First-principles data

At the r²SCAN+SOC level, In_{Si} in Nb4ZnSi (space group P4/mcc) (1 in 4) shows an energy of substitution of 3.12 eV.
According to MS-PBEl, I_{Cl} (site 1 of 2) in Cs4AuHCl2 (space group P2/m) (1 in 8) (remark: doubtful: it includes the strain energy of another functional's geometry) has an energy of substitution of 0.71 eV.
At the PBEsol level, Eu_{Sr} in Ba3SrPt (space group R-3m) (1 in 7) shows an energy of substitution of 0.29 eV.
At the PBEsol level, Li substituting for Zn in BaAg2Zn2 (space group I4/mmm) (1 in 10) shows an energy of substitution of 0.09 eV.